Calculated properties

formula, case, functional, remark, segregation energy relative to the most stable site in bulk Mo (negative = favourable) [eV]
Sn diffusion along the coincidence interface of Mo(110) with Ti-terminated TiN(111), "matched at 14:13 surface cells, rotated by 0.8°, TiN strained by 0.2% and -2.7%", PBEsol, the same calculation in r2SCAN missed its lab check; an idealized interface, -0.74